First-principles data

N12 run on ordered Cd₀.₅Zn₀.₅S (Pmc2₁), (110) slab, 10.2 Å thin film finished: VBM depth below vacuum = 5.84 eV